Calculated properties

Compound	System	Functional	Remark	+1/0 transition energy with respect to the valence-band top of monoclinic HfO$_{2}$ [eV]
complex of one oxygen vacancy and 2 hydrogen atoms near the m-HfO$_{2}$(001)/a-SiO$_{2}$ interface	0.5 Å from interface 2, on the monoclinic HfO$_{2}$ side	HSE06	one site in one model; a metastable level; includes a wider rearrangement of the stack; this method missed its lab check	1.72